Calculated properties

Crystal & Functional & dTS(Ru-Cl), breaking bond [Å] & Magnitude of the TS imaginary frequency with the slab atoms held fixed [cm^-1] & Total net Bader charge of the adsorbed species in the TS geometry [e] & ZPVE correction to the forward barrier height [eV] \\
\hline
the reaction RuCl3* → RuCl2* + Cl* on Al-terminated RuAl(100) & rev-vdW-DF2 & 3.19 & 43 & -3.07 & -0.01 \\